First-principles data

We ran HSEsol on a neutral silver antisite on the aluminum site (Ag_Al) in orthorhombic Ca₅Ag₂Al (Fmmm) (32-site supercell) and found that its D(E) averaged from about 0.4 eV below to about 0.4 eV above E_F is 0.532 states/eV per atom. We ran r2SCAN on a sodium-on-barium substitution (Na_Ba) in cubic perovskite BaMoO₃ (7.14% Na-doped) and found that its D(E) averaged from about 0.4 eV below to about 0.4 eV above E_F is 0.394 states/eV per atom. We ran r2SCAN on monoclinic Cd₃MnS₂Se₂ (C2/m) and found that its mean atomic volume is 21.0 Å3/atom. We ran HSE06 on orthorhombic SrCaGaSi (Amm2) and found that its D(E) averaged from about 0.4 eV below to about 0.4 eV above E_F is 0.281 states/eV per atom. When a 2D slab of monoclinic VSn₂PtS₈ (Cm) (2-layer) is calculated with LDA, the maximum local spin moment is 0.991 μ_B. When a (10-10)-oriented surface of hexagonal ZrRh₃Ge₂ (P6₃/mmc) (3.7 Å slab) is calculated with HSE06, the work function φ is 4.55 eV. When Y8Sn5Bi (I-4) is calculated with SCAN, the D(E) averaged from about 0.4 eV below to about 0.4 eV above E_F is 0.647 states/eV per atom. When a 2D slab of monoclinic CoTeI (C2/m) (3-layer) is calculated with LDA+U, the energy of cleavage is 0.15 J/m2.